Computed values

reaction MoOF4(g) + 7/4 chd(g) → Mo(s) + 5/3 C6H6(g) + 1/2 CO2(g) + 4 HF(g), chd: 1,3-cyclohexadiene | r2SCAN+rVV10//rev-vdW-DF2 (remark: this method missed its lab check, putting depositions too far uphill) | ΔE_elec of reaction 1.58 eV | ΔG at 200 °C with each gas at 1 bar -0.67 eV | ΔG at 300 °C with each gas at 1 bar -1.11 eV | ΔG at 400 °C with each gas at 1 bar -1.55 eV
gas-phase ion-pair formation e⁻ + Mo(NtBu)(OH)2 → Mo(OH)2⁻ + NtBu⁺ (rearranged) + e⁻ | r2SCAN-D4//ωB97X-D3(BJ) (remark: not checked against measurements; a ground state's spin is unsure) | thermodynamic threshold (T = 0 K) 10.02 eV
O dangling bond (backed by one Si) near the interface of SiO2 on Si0.75Ge0.25(001) strained to Si, 5.3 Å into the amorphous SiO2 from interface 1, total charge 0, reaction: O-H + H′2 → O-H′ + HH′ | r2SCAN+rVV10 (remark: one path at one site in one model; the reactants have a lower arrangement; the same calculation in HSE06 missed its lab check) | forward barrier height 2.73 eV
isolated Sn atom on defective free-standing ML GaS (one V_S, upper face) | rev-vdW-DF2 on r2SCAN+rVV10 geometries (remark: not checked against measurements; from below, a trap on the path costs more to leave; assumes that the spin changes freely) | through-sheet diffusion barrier from above, starting at the landing site 2.35 eV | crossing barrier from the lower face to the upper face, with the landed adatom as initial state 1.23 eV
wurtzite AlN with Gd on 41.7% of the cation sites, stress-free, one quasi-random Al28Gd20N48 cell, uniform polarization reversal through the layered hexagonal structure | r2SCAN+rVV10 (remark: 4f levels left out) | transition-state volume per cation 26.60 Å3 | ratio of lattice constants c/a at the transition state 1.313 | computed bandgap (at the transition state) 1.39 eV
gas-phase reaction MoCl2(OH)3 → MoCl(OH)3 + Cl | a collision-limit estimate on CCSD(T)//PBE0-D3(BJ) (remark: not checked against measurements) | common logarithm of an upper bound on the high-pressure-limit rate constant in s⁻¹ at 200 °C -11.5 | common logarithm of an upper bound on the high-pressure-limit rate constant in s⁻¹ at 300 °C -6.6 | common logarithm of an upper bound on the high-pressure-limit rate constant in s⁻¹ at 400 °C -3.2
m-ZrO2(-111) fluorinated to 18.0 F per nm², reaction Zr* + 4 F* + CH3OH(g) → Zr vacancy + ZrF3(OCH3)(g) + HF(g) at a top Zr atom (originally bonded to already come out onto the surface, 6.4 Å from its site, and has 6 F), rebuilt surface, 1.33 nm² simulation cell | HSE06-D3(BJ)//r2SCAN+rVV10 (remark: r2SCAN+rVV10 missed its lab check on which materials etch; the surface has many rebuilt forms, and lower ones may exist; the surface is metastable, as it has a lower form) | net reaction energy per atom removed 2.78 eV
the reaction RuOF3* → RuOF2* + F* on Ru(0001) | rev-vdW-DF2 (remark: this method missed its lab check) | activation energy from the adsorbed reactant 0.34 eV
GaAs, H interstitial, q = +1, defect density 1×10²⁰ cm⁻³, without phonon-carrier scattering | HSE06 (partly with r2SCAN force constants) + T-matrix and Boltzmann transport (remark: the same calculation in r2SCAN missed its lab check on dopants that give free carriers; the defect's scattering is probably a little low; from a small supercell, whose images affect the defect strongly; rough, as an atom is too loosely held to be harmonic) | lattice thermal conductivity κ_L at 300 K with the defect modeled as a massless force-constant perturbation 28.5 W/mK
tetragonal (P42/nmc) ZrO2 with Zn on 3.12% of the cation sites and compensating vacancies on 1.56% of the O sites, clamped to the polar phase's (111) plane at -2% biaxial strain, in its own lowest orientation, one quasi-random Zr31ZnO63 cell | PBEsol (remark: not checked against measurements) | computed bandgap (counting any defect levels) 3.94 eV
Si(111), with one H on each top Si atom, etch step (*Si)2SiF2 + HF(g) + H2O(g) → (*Si)SiF3 + *SiH + H2O(g) (HF breaking the Si-Si back bond, with H2O as the proton's relay; once the site has reacted with 1 HF), 1.15 nm² cell | ωB97M-V//r2SCAN+rVV10 with a CCSD(T) cluster correction (remark: r2SCAN+rVV10 missed its lab check on barriers; a lower path may exist) | forward activation barrier starting from the adsorbed reactant 1.72 eV | E_TS − E_separated reactants 1.06 eV | transition-state energy relative to the adsorbed products 2.54 eV
InP (No. 216), Shockley partial of 90° character, Burgers vector 1/6⟨112⟩, line along ⟨110⟩, glide plane (111), core structure: glide set, with the double-period reconstruction, dipole array with cores 20 Å apart | dielectric-dependent r2SCAN hybrid on r2SCAN geometries (remark: not checked against measurements) | total energy per unit length of dislocation line, E_core + E_el + E_SF, In/P core average 0.502 eV/Å
S substituting for Si at the coincidence interface of tetragonal MoSi2(110) with bcc Ta(110), one solute atom per 1.06 nm², matched at 3:7 surface cells, rotated by 24.7°, Ta strained by 1.4% and -3.1% | r²SCAN (remark: not checked against measurements; an idealized interface, with no sites tried inside the Ta) | impurity segregation energy at the most favourable site with respect to a substitutional lattice site in bulk MoSi2 (negative = exothermic) -1.22 eV
a-Si3N4 with an areal density of 4.3 per nm² for NH2 and 4.3 per nm² for NH, reaction N-H* + Hf(MeCp)2Me2 → N-Hf(MeCp)2Me* + CH4 (Hf(MeCp)2Me2 = dimethylbis(methylcyclopentadienyl)hafnium) at a full inhibitor layer of acetic acid (bound by AcOH + NH2* → C2H3O2* + NH3; 4.3 per nm²), less one molecule per cell,, surface cell area 1.16 nm² | rev-vdW-DF2//r2SCAN+rVV10 (remark: not checked against measurements; its edge-sharing tetrahedra may be unusually reactive; one patch of a glass that a learned potential made; the slab has a lower form) | energy of the transition state with respect to the separated reactants 1.03 eV | inhibitor-induced shift in transition-state energy (inhibited minus uninhibited surface, each at its best site) 0.79 eV | final-state energy with products adsorbed, relative to reactants at infinite separation -0.60 eV | reaction energy between isolated reactants and isolated products -0.40 eV
cleavage of the Ge–Si bond by aqueous F⁻ in the Ge(SiH3)(OH)2-SiH3 cluster model of SiGe, 3 added explicit waters, c(etchant) = 1 mol/L, along the associative path | DLPNO-CCSD(T)/CBS//B3LYP-D4 plus ωB97M-V/SMD solvation (remark: this method missed its lab check; ωB97M-V's barriers for Ge and SiGe are far above those from measured etch rates) | effective activation Gibbs energy at 25 °C (maximum rise above the lowest preceding minimum, reactants included) 134.3 kJ/mol | log10 of the Eyring rate constant per bond (s⁻¹) at 25 °C and 1 M etchant -10.7
single Au atom on freestanding monolayer 1H-MoSe2 with an O_Se substitutional defect in the upper face | HSE06+rVV10 on r2SCAN+rVV10 geometries (remark: the same calculation in r2SCAN+rVV10 missed its lab check) | E_ads at the most favorable site, referenced to the isolated atom, positive for binding 0.85 eV | penetration transition-state energy vs. free atom 2.22 eV | energy at the most stable site relative to an adatom on the pristine sheet 0.03 eV | transition-state energy for passing through the sheet, relative to an adatom on the pristine sheet 3.10 eV